Task: estimate the r²SCAN result for Sr2BiInO6 [P2_1/c].
Answer: ε(0) 17.1

Task: estimate the r2SCAN+U and HSE06 result for Tl2Fe(SO4)2·6H2O [P2_1/c].
Answer: ε(0) 8.5

Task: estimate the r²SCAN result for KZn4Sb3O12 [R3].
Answer: ε(0) 9.7

Q: What does r²SCAN give for BaZrN2 [P4/nmm]?
A: The ε(0) is 30.0.

Task: estimate the r2SCAN and r2SCAN+rVV10 result for WOBr4 (tungsten(VI) oxytetrabromide) [I4].
Answer: ε(0) 9.0

Q: What does r²SCAN give for CaV2O6 (calcium metavanadate) [C2/m]?
A: The ε(0) is 18.5.
Measurements on it find a static permittivity of 10.2 (ceramic, microwave frequency).

Q: What does r2SCAN+rVV10 and PBEsol+U give for MnN2S2 [P-1]?
A: The ε(0) is 12.7.

Q: What does r²SCAN give for YCu3S3 [P-31m]?
A: The ε(0) is 15.1.

Q: What does r²SCAN give for Sr4Zn3F14 [P-62m] (remark: has imaginary modes)?
A: The ε(0) is 11.3.

Q: What does r2SCAN and r2SCAN+rVV10 give for GeOSe [P2_1/c]?
A: The ε(0) is 7.4.

Task: estimate the r2SCAN and r2SCAN+rVV10 result for Sr3TeS2 [P-3m1].
Answer: ε(0) 10.6

Q: What does r²SCAN give for Sn(SeO3)2 (stannic selenite) [Pa-3]?
A: The ε(0) is 6.5.

Task: estimate the PBEsol+U result for CoSnF6 [R-3].
Answer: ε(0) 5.7

Q: What does r2SCAN+rVV10 and HSE06 give for C6H12MnN8O4 [P-1]?
A: The ε(0) is 4.6.

Q: What does r2SCAN and r2SCAN+rVV10 give for Cs2NaTbCl6 [Fm-3m]?
A: The ε(0) is 7.5.

Q: What does r²SCAN give for 4H-zinc(II) sulfide?
A: The ε(0) is 8.5.
As measured, ZnS (cubic (-43m), F-43m) has a static permittivity of 8.37.

Task: estimate the r2SCAN and HSE06 result for Ca3Gd4O9 [R3].
Answer: ε(0) 24.8

Q: What does r²SCAN give for BaTiV2O8 [P-3m1]?
A: The ε(0) is 20.1.

Task: estimate the r2SCAN and HSE06 result for NaCrSe2 [R-3m].
Answer: ε(0) 11.6

Task: estimate the r2SCAN and r2SCAN+rVV10 result for α-mercuric sulfide.
Answer: ε(0) 16.9
As measured, it has a static permittivity of 20 (cinnabar, at 1 MHz).

Task: estimate the r²SCAN result for K-dawsonite (potassium aluminum hydroxycarbonate).
Answer: ε(0) 5.6

Q: What does r²SCAN give for BaTiN2 [P4/nmm]?
A: The ε(0) is 31.1.

Q: What does r2SCAN+rVV10 and HSE06 give for CrPSeS3 [C2/m]?
A: The ε(0) is 8.3.

Task: estimate the r2SCAN and HSE06 result for La3OsO7 [Cmcm].
Answer: ε(0) 36.0

Q: What does r2SCAN and r2SCAN+rVV10 give for SrLaAgSeS2 [Cmcm]?
A: The ε(0) is 14.8.

Task: estimate the r²SCAN result for TbSF [P4/nmm].
Answer: ε(0) 15.1

Task: estimate the r²SCAN result for MgZnSeS [P3m1].
Answer: ε(0) 8.1

Q: What does r²SCAN give for LaScGeO5 [C2/c]?
A: The ε(0) is 21.4.

Q: What does r2SCAN and r2SCAN+rVV10 give for InAl2Sb3 [Cc]?
A: The ε(0) is 12.9.

Task: estimate the r2SCAN and r2SCAN+rVV10 result for SrYCuTe2Se [Cmcm].
Answer: ε(0) 15.2

Task: estimate the r2SCAN and r2SCAN+rVV10 result for Tl3VSe4 [I-43m].
Answer: ε(0) 20.6

Q: What does r²SCAN give for TbCuS2 [P2_1/c]?
A: The ε(0) is 18.0.